First-principles data

With PBEsol, we obtain for 2H-AgGaO2 [P63/mmc] a highest zone-centre vibration of the computed cell of 684.4 cm⁻¹.

Calculations on RbCuTe [P-6m2] (on the lattice of KCuTe) with r2SCAN yield a mean distance to the nearest neighbour of 2.908 Å and a mean distance from the Rb site to its 12 nearest neighbours of 3.607 Å.

With r2SCAN, we obtain for SrMg2NSb [P4/mmm] a volume of 20.6 Å³/atom.

Calculations on Li3YSc2S3Te3 [P31m] (-1.6% isotropic strain within the (10-10) plane) with HSE06 yield a theoretical band gap of 1.96 eV.

With HSE06, we obtain for half-Heusler LuNiSb [F-43m] a theoretical band gap of 0.36 eV.

With HSE06, we obtain for Ga3Al3P2Sb4 [P3m1] (same cell size and shape as Ga3Al3P2As4) (remark: doubtful) a theoretical band gap of 0.31 eV.

Calculations on InScAlN3 [C2/m] with PBEsol yield a mean electron mass of 0.56 m_e.

With PBEsol, we obtain for Ba3La4O9 [R3] a mean electronic relative permittivity of 4.342, a long-wavelength refractive index (mean over directions) of 2.084 and a birefringence (extraordinary less ordinary index) of -0.016.